{"formula": "amorphous Ta2O5 bearing 4.7 OH groups per square nanometer", "case": "surface Ta atom (bonded to 5 O, and to N of the adsorbate; 3.7 Å below the adsorbate-free surface's top heavy atom) beside intact adsorbed SiMe3(NMe2), coverage = 0.79/nm2", "xc": "r2SCAN ΔSCF on r2SCAN+rVV10 geometries", "remark": "its lab check passed, but had no case like this; one small patch, and a learned potential made the glass; the surface is metastable, as it has a lower form; at best metastable, as a reacted form is lower; less sure for a transition metal in a compound", "tantalum 4f7/2 core-electron binding energy shift (ΔCEBE) from the same level in the substrate [eV]": -0.28, "Ta 4f7/2 BE shift from the substrate line (initial-state part only) [eV]": -0.20, "Ta 4f7/2 XPS shift due to final-state effects, measured from the substrate's own peak [eV]": -0.08}
{"formula": "clean c-TaN(100) with a distorted structure", "case": "surface Ta atom (bonded to 5 N, and to Si of the adsorbate; 0.5 Å below the adsorbate-free surface's top heavy atom) beside reacted SiI4 (split into I2Si (on Ta) and 2 × I (on Ta)), coverage = 0.65/nm2", "xc": "RPBE ΔSCF on r2SCAN+rVV10 geometries", "remark": "its lab check passed, but had no case like this; the thin slab distorts; the surface is metastable, as it has a lower form; the slab is probably too thin, so it may be 0.4 eV off; other products may be lower", "tantalum 4f7/2 core-electron binding energy shift (ΔCEBE) from the same level in the substrate [eV]": -0.48}